{"formula": "a-InGaZnO4 model prepared by cooling at 270 K/ps", "case": "O atom (bonded to 3 Ga; to 3 Ga and 1 Zn without the defect; 3.71 Å from the defect) at an O vacancy holding two H (charge +2; as one H on metal and a hydroxyl; the missing O was bonded to 2 Ga and 1 Zn; nearest metals Ga at 1.8 Å, Zn at 1.9 Å, Ga at 2.4 Å, In at 2.8 Å and Zn at 3.6 Å)", "xc": "LAK on r²SCAN geometries", "remark": "such values missed their lab check; a learned potential made the glass; includes a lasting rearrangement of the glass; the sign means little, as η is near 1", "electric quadrupole coupling constant C_Q of the O-17 nucleus [MHz]": -4.06}
{"formula": "amorphous InGaZnO_x (In/Ga/Zn molar ratio 4/2/3)", "case": "O atom (bonded to 1 In, 1 Ga and 2 Zn at 1.90 to 2.19 Å), sample 1, generated by quenching, no defect introduced", "xc": "r2SCAN", "remark": "such values missed their lab check; a learned potential made the glass", "electric quadrupole coupling constant C_Q of the O-17 nucleus [MHz]": 2.71, "EFG asymmetry parameter η": 0.73}
{"formula": "amorphous InGaZnO_x (In/Ga/Zn molar ratio 3/2/1)", "case": "O atom (bonded to 3 In; 3.45 Å from the defect) at interstitial H (charge -1; as H on metal; nearest metals In at 1.7 Å, In at 2.0 Å, Ga at 2.6 Å, Ga at 2.7 Å and Ga at 3.5 Å)", "xc": "r2SCAN", "remark": "such values missed their lab check; a learned potential made the glass; usually not the lowest form at this charge", "electric quadrupole coupling constant C_Q of the O-17 nucleus [MHz]": 5.29, "EFG asymmetry parameter η": 0.26}
{"formula": "amorphous InGaZnO_x (In/Ga/Zn molar ratio 2/2/1)", "case": "O atom (bonded to 1 In and 2 Ga at 1.85 to 2.11 Å) (the higher in coupling of 2 such), sample 5, generated by quenching, no defect introduced", "xc": "r2SCAN", "remark": "such values missed their lab check; a learned potential made the glass", "electric quadrupole coupling constant C_Q of the O-17 nucleus [MHz]": 6.09, "EFG asymmetry parameter η": 0.17}
{"formula": "amorphous InGaZnO_x (In/Ga/Zn molar ratio 2/1/1)", "case": "O atom (bonded to 2 In, 1 Ga and 1 Zn; 2.53 Å from the defect) at interstitial H (charge -1; as H on metal; nearest metals Ga at 1.8 Å, In at 2.1 Å, Zn at 2.6 Å, Zn at 2.7 Å and In at 3.0 Å)", "xc": "HSE06 on r²SCAN geometries", "remark": "such values missed their lab check; a learned potential made the glass; usually not the lowest form at this charge", "electric quadrupole coupling constant C_Q of the O-17 nucleus [MHz]": -1.51}
{"formula": "a-InGaO (In:Ga = 3:1)", "case": "O atom (bonded to 3 In at 2.05 to 2.14 Å), sample 2, generated by quenching, no defect introduced", "xc": "HSE06 on r²SCAN geometries", "remark": "such values missed their lab check; a learned potential made the glass", "electric quadrupole coupling constant C_Q of the O-17 nucleus [MHz]": 5.21}
{"formula": "amorphous InGaZnO_x (In/Ga/Zn molar ratio 1/4/1)", "case": "O atom (bonded to 2 Ga and 1 Zn; 2.51 Å from the defect) at interstitial H (charge -1; as a hydroxyl; nearest metals Ga at 2.4 Å, In at 2.4 Å, Ga at 2.6 Å, Ga at 2.7 Å and Ga at 3.3 Å)", "xc": "HSE06 on r²SCAN geometries", "remark": "such values missed their lab check; a learned potential made the glass; metals trap two of the electrons, and in HSE06 such forms are almost never as stable as charge +1; includes a lasting rearrangement of the glass", "electric quadrupole coupling constant C_Q of the O-17 nucleus [MHz]": 5.22}
{"formula": "amorphous InGaZnO_x (In/Ga/Zn molar ratio 1/1/2)", "case": "O atom (bonded to 1 In, 2 Ga and 1 Zn; to 2 Ga and 1 Zn without the defect; 2.88 Å from the defect) at interstitial H (charge -1; as H on metal; nearest metals Ga at 1.6 Å, Zn at 2.1 Å, Zn at 3.0 Å, In at 3.2 Å and Zn at 3.3 Å)", "xc": "HSE06 on r²SCAN geometries", "remark": "such values missed their lab check; a learned potential made the glass; usually not the lowest form at this charge; includes a lasting rearrangement of the glass", "electric quadrupole coupling constant C_Q of the O-17 nucleus [MHz]": 3.35}
{"formula": "amorphous InGaZnO_x (In/Ga/Zn molar ratio 2/1/2)", "case": "O atom (bonded to 2 In, 1 Ga and 1 Zn; 2.66 Å from the defect) at interstitial H (charge -1; as H on metal; nearest metals Ga at 1.7 Å, Ga at 1.8 Å, In at 2.7 Å, Zn at 3.0 Å and Ga at 3.3 Å)", "xc": "r2SCAN", "remark": "such values missed their lab check; a learned potential made the glass; usually not the lowest form at this charge", "electric quadrupole coupling constant C_Q of the O-17 nucleus [MHz]": -2.53, "EFG asymmetry parameter η": 0.27}
{"formula": "amorphous Ga-Zn oxide (Ga:Zn = 2:1)", "case": "O atom (bonded to 3 Ga at 1.90 to 2.00 Å), defect-free, quenched sample 1", "xc": "r2SCAN", "remark": "such values missed their lab check; a learned potential made the glass", "electric quadrupole coupling constant C_Q of the O-17 nucleus [MHz]": 6.79, "EFG asymmetry parameter η": 0.45}
{"formula": "a-InGaO (In:Ga = 1:2)", "case": "O atom (bonded to 1 In and 2 Ga; 3.19 Å from the defect) at an O vacancy (charge +2; the missing O was bonded to 1 In and 2 Ga; nearest metals Ga at 2.1 Å, In at 2.1 Å, Ga at 2.2 Å, Ga at 2.6 Å and Ga at 3.4 Å)", "xc": "LAK on r²SCAN geometries", "remark": "such values missed their lab check; a learned potential made the glass; includes a lasting rearrangement of the glass", "electric quadrupole coupling constant C_Q of the O-17 nucleus [MHz]": 4.00}
{"formula": "amorphous InGaZnO_x (In/Ga/Zn molar ratio 3/1/2)", "case": "O atom (bonded to 2 In and 1 Zn; to 3 In and 1 Zn without the defect; 2.90 Å from the defect) at interstitial H (charge +1; as a hydroxyl; nearest metals In at 2.6 Å, In at 2.7 Å, In at 2.7 Å, Zn at 2.9 Å and Ga at 3.0 Å)", "xc": "r2SCAN", "remark": "such values missed their lab check; a learned potential made the glass; the structure isn't a minimum in HSE06", "electric quadrupole coupling constant C_Q of the O-17 nucleus [MHz]": 4.51, "EFG asymmetry parameter η": 0.07}
{"formula": "amorphous In-Ga-Zn oxide (In:Ga:Zn = 4:1:1)", "case": "O atom (bonded to 3 In and 1 Zn at 2.11 to 2.19 Å), defect-free, quenched sample 3", "xc": "r²SCAN with semicore states", "remark": "such values missed their lab check; a learned potential made the glass", "electric quadrupole coupling constant C_Q of the O-17 nucleus [MHz]": 1.06}
{"formula": "amorphous In-Ga-Zn oxide (In:Ga:Zn = 1:3:6)", "case": "O atom (bonded to 1 Ga and 2 Zn at 1.80 to 1.96 Å), defect-free, quenched sample 1", "xc": "HSE06 on r²SCAN geometries", "remark": "such values missed their lab check; a learned potential made the glass", "electric quadrupole coupling constant C_Q of the O-17 nucleus [MHz]": 4.69}
{"formula": "amorphous InGaZnO_x (In/Ga/Zn molar ratio 1/3/2)", "case": "O atom (bonded to 1 In, 1 Ga and 2 Zn; 3.68 Å from the defect) at an O vacancy holding two H (charge +2; as one H on metal and a hydroxyl; the missing O was bonded to 2 Ga and 1 Zn; nearest metals Ga at 1.7 Å, Zn at 1.9 Å, Ga at 2.5 Å, Ga at 3.1 Å and In at 3.5 Å)", "xc": "r2SCAN", "remark": "such values missed their lab check; a learned potential made the glass", "electric quadrupole coupling constant C_Q of the O-17 nucleus [MHz]": -2.04, "EFG asymmetry parameter η": 0.85}
{"formula": "amorphous In-Ga-Zn oxide (In:Ga:Zn = 5:1:3)", "case": "O atom (bonded to 3 In and 1 Zn; 3.42 Å from the defect) at interstitial H (charge -1; as a hydroxyl; nearest metals Zn at 2.4 Å, Zn at 2.4 Å, In at 2.7 Å, In at 2.7 Å and Ga at 2.7 Å)", "xc": "r2SCAN", "remark": "such values missed their lab check; a learned potential made the glass; it may ionize in a larger cell; metals trap two of the electrons, and in HSE06 such forms are almost never as stable as charge +1; the sign means little, as η is near 1", "electric quadrupole coupling constant C_Q of the O-17 nucleus [MHz]": -1.77, "EFG asymmetry parameter η": 0.93}
{"formula": "amorphous InGaZnO_x (In/Ga/Zn molar ratio 1/2/1)", "case": "O atom (bonded to 2 In, 1 Ga and 1 Zn; 2.81 Å from the defect) at an O vacancy (charge 0; the missing O was bonded to 3 Ga; nearest metals Ga at 1.5 Å, Ga at 1.7 Å, Ga at 2.6 Å, Ga at 3.4 Å and Zn at 3.4 Å)", "xc": "HSE06 on r²SCAN geometries", "remark": "such values missed their lab check; a learned potential made the glass; the sign means little, as η is near 1", "electric quadrupole coupling constant C_Q of the O-17 nucleus [MHz]": 3.51}
{"formula": "amorphous In-Ga-Zn oxide (In:Ga:Zn = 5:1:6)", "case": "O atom (bonded to 1 Ga and 3 Zn; 3.88 Å from the defect) at an O vacancy holding one H (charge +1; as H on metal; the missing O was bonded to 1 In, 1 Ga and 2 Zn; nearest metals Ga at 1.8 Å, Zn at 2.0 Å, In at 2.1 Å, Zn at 2.7 Å and Zn at 3.0 Å)", "xc": "LAK on r²SCAN geometries", "remark": "such values missed their lab check; a learned potential made the glass", "electric quadrupole coupling constant C_Q of the O-17 nucleus [MHz]": 3.88}
{"formula": "a-InZnO (In:Zn = 1:3)", "case": "O atom (bonded to 4 Zn; 2.62 Å from the defect) at interstitial H (charge +1; as a hydroxyl; nearest metals Zn at 2.3 Å, Zn at 2.4 Å, Zn at 2.4 Å, Zn at 2.6 Å and Zn at 2.6 Å)", "xc": "HSE06 on r²SCAN geometries", "remark": "such values missed their lab check; a learned potential made the glass", "electric quadrupole coupling constant C_Q of the O-17 nucleus [MHz]": 1.72}
{"formula": "a-InGaO (In:Ga = 1:1)", "case": "O atom (bonded to 1 In and 2 Ga; 1.78 Å from the defect) at interstitial H (charge +1; as a hydroxyl; nearest metals In at 2.6 Å, In at 2.7 Å, Ga at 2.8 Å, In at 2.8 Å and Ga at 2.9 Å)", "xc": "LAK on r²SCAN geometries", "remark": "such values missed their lab check; a learned potential made the glass", "electric quadrupole coupling constant C_Q of the O-17 nucleus [MHz]": 3.97}